one added water molecule (whole or as two hydroxyls) in amorphous Ga-Zn oxide (Ga:Zn = 1:5), at a site beside a void where it rests at charge 0 as two hydroxyls, with O bonded to Ga at 1.89 Å, Zn at 1.98 Å, and O bonded to Zn at 1.95 Å, Zn at 2.02 Å, Zn at 2.11 Å by HSE06 (relaxed in HSE06) (remark: a learned potential made the glass; not checked against measurements, and a related check on crystals missed; one site in one model) => total energy of the two-hydroxyl configuration minus that of the molecular configuration -1.44 eV
quartz (silicon(IV) oxide) (P3221), N_O–N_O complex, charge +1, spin 1/2, about C1 symmetry, nucleus: Si with 3 O at 1.59 to 1.62 Å and 1 N at 1.87 Å, 1.87 Å from the atom with the most spin by r²SCAN on HSE06 geometries => integrated spin magnetization in the atom's Voronoi volume 0.006 electrons
amorphous SiN:H containing 20 at.% hydrogen (modeled as Si44N62H26), reaction Si-N + H2O → Si-OH + H-N of one molecule with one Si-N bond, at one 1.79 Å bond picked for a low transition state and for a low product, with the attacked Si bonded to 1 H and 3 N, and the leaving N to 1 H and 2 Si at angles of 109° and 136° to the bond by r²SCAN on r²SCAN+rVV10 geometries (remark: the same calculation in r2SCAN+rVV10 missed its lab check on reaction energies; the glass is a bond-switching model; includes a lasting rearrangement of the glass) => overall reaction energy from the free gas molecule and guest-free glass to the product (negative if downhill) -1.36 eV
TiAlN2 (I41/amd), Mn_Al, an ordered alloy by optB86b-vdW on r²SCAN geometries (remark: not checked against measurements) => solution energy of Mn relative to bulk Mn and bulk Al 1.83 eV
aqueous cleavage of the Si-O bond of Si(OH)2-O in the ring Si(OH)2O(Si(OH)2O)3 (a cluster model of SiO2) by HF, 3 further explicit waters, etchant at 1 mol/L, associative path by PBE0-D3(BJ)/SMD//B3LYP-D4 (remark: this method missed its lab check; the change with temperature is unreliable) => base-10 logarithm of the per-bond Eyring rate in s⁻¹ at 80 °C and an etchant concentration of 1 mol L⁻¹ 3.2
isolated neutral Si–Cr diatomic system, lowest electronic state found, relative to the separate atoms by scalar-relativistic r²SCAN (remark: not checked against measurements) => pair interaction energy at an interatomic distance of 1.6 Å 2.917 eV, pair interaction energy at an interatomic distance of 1.8 Å 0.025 eV, pair interaction energy at an interatomic distance of 2 Å -1.167 eV
amorphous HfO2 film with TaN(001) top and bottom electrodes and 4.8 × 10¹⁴ cm⁻² of extra oxygen, O atom (bonded to 3 Hf at 2.00 to 2.13 Å; 2.4 Å from the defect's centre; 4.1 Å into the amorphous HfO2 from the electrode's outer plane) at interstitial O (2.2 Å into the amorphous HfO2 from the electrode's outer plane) in a stack by LAK ΔSCF on r²SCAN geometries (remark: atoms' shifts narrowly missed their lab check; one small model of the interface; the stack has a lower, rebuilt form; the oxide's binding energies are probably too high) => O 1s binding energy relative to the Fermi level, calibrated to one measured line 531.18 eV
Heusler ScPt2Sn, r2SCAN structure by GGA-PBEsol (remark: the lattice has imaginary phonons at 295 K in one or more functionals) => ballistic-limit conductance per cross-sectional area, current crossing the (001) plane 0.710 ×10¹⁵ S/m², ballistic-limit conductance per cross-sectional area, current crossing the (110) plane 0.741 ×10¹⁵ S/m², ballistic-limit conductance per cross-sectional area, current crossing the (111) plane 0.764 ×10¹⁵ S/m²
lanthanum-doped wurtzite Al0.83Sc0.17N (12.5% of cation sites), stress-free, one quasi-random Al34Sc8La6N48 cell by r²SCAN+rVV10 (remark: this method missed its lab check) => kt2 (electromechanical coupling) 12.3 %
dissociative electron ionisation of isolated TiCl2(OH)2 (products: TiCl2(OH), OH⁺, 2 e⁻) by B2GP-PLYP-D3(BJ)//ωB97X-D3(BJ) (remark: not checked against measurements) => 0 K thermochemical limit for the reaction 17.40 eV
Cu2O(100) slab with 5.6 bridge-bonded OH per nm² (native Cu oxide model), reaction Ru(tmm)(CO)3 → Ru(tmm)(CO)2* + CO (Ru(tmm)(CO)3 = tricarbonyl(trimethylenemethane)ruthenium) at a full inhibitor layer of bis(dimethylamino)dimethylsilane (bound by SiMe2(NMe2)2 + H* → SiC4H12N* + C2H7N; 1.4 per nm²), less one molecule per cell,, 1.43 nm² cell by r²SCAN+rVV10 (remark: not checked against measurements; an unconfirmed saddle) => ETS relative to the separated reactants 0.46 eV, ΔE‡ (from the adsorbed state) 1.24 eV, transition-state energy difference between the inhibited and uninhibited surfaces (inhibited − uninhibited, each at its best site) 0.00 eV
gas-phase dissociative electron attachment e⁻ + SnMe3(dmp) → SnMe2(dmp)⁻ (rearranged) + CH3, dmp: 3-dimethylaminopropyl by r²SCAN-D4//ωB97X-D3(BJ) (remark: not checked against measurements) => 0 K thermochemical limit for the reaction 1.12 eV